Calculated properties

According to MACE-MPA-0 (machine-learned potential), Ba2 O6 Ti1 Zr1 [P4/mmm, No. 123] (initial space group P4mm) has an energy relative to the P4/mmm structure of 0.00 meV/atom.
According to PBE, Ir1 Ru1 [R-3m, No. 166] (remark: doubtful) has an energy relative to the P4/mmm structure of 19.39 meV/atom.
At the PBE level, Hf1 O6 Pb2 Sn1 [R3m, No. 160] (remark: doubtful: it includes the strain energy of another functional's geometry) shows an energy relative to the P4/mmm structure of -38.60 meV/atom.
At the PBE+D3 level, wurtzite InAs [P63mc] shows an energy relative to the P4/mmm structure of -332.8 meV/atom.
According to r2SCAN, GaSb [Pa-3] (remark: doubtful: it includes the strain energy of another functional's geometry) has an energy relative to the P4/mmm structure of -378.3 meV/atom.
According to SevenNet-l3i5 (machine-learned potential), PtMn [R-3m] (remark: not the ground state; doubtful: it relaxed to a cell whose proportions differ from the given one's by over 8%) has an energy relative to the P4/mmm structure of 396.0 meV/atom.
At the rSCAN level, Ca2 O6 Ti1 Zr1 [Fm-3m, No. 225] (remark: doubtful: it includes the strain energy of another functional's geometry) shows an energy relative to the P4/mmm structure of -17.18 meV/atom.
According to PBEsol, Ba2 O6 Sn1 Ti1 [P4mm, No. 99] (remark: doubtful: it includes the strain energy of another functional's geometry) has an energy relative to the P4/mmm structure of -11.13 meV/atom.